Calculated properties

Compound & Symmetry & System & Functional & Remark & Highest Γ-point phonon frequency [1/cm] \\
\hline
HgZn$_{3}$SeTe$_{3}$ & #156 & - & PET-OMat-S (machine-learned potential) & without LO-TO splitting & 203 \\
BaCaNi & #11 & +1% [100] uniaxial strain & GAM & without LO-TO splitting & 173 \\
Co2PtAl3 & P4/mmm & - & MACE-MPA-0 (machine-learned potential) & doubtful: it relaxed to a cell whose proportions differ from the given one's by over 8%; without LO-TO splitting & 348 \\
MgCuAl$_{4}$ & #12 & in the MgAgAl$_{4}$ lattice & hybrid DFT (HSE06) & without LO-TO splitting & 307 \\
La2GaAl2Ge & P-6m2 & +0.5% biaxial strain in the (0001) plane & SevenNet-0 (machine-learned potential) & without LO-TO splitting & 291 \\
Ba4As2BrI & R-3m & - & DFT (PBEsol) & without LO-TO splitting & 163 \\
magnesium metastannate (MgSnO$_{3}$) & #11 & +3% (001) biaxial strain & MACE-MPA-0+D3(BJ) (machine-learned potential) & without LO-TO splitting & 685 \\
CsZn4BiAs2 & P4/mmm, no. 123 & -1% axial strain in the [001] direction & DFT (r2SCAN) & without LO-TO splitting & 216 \\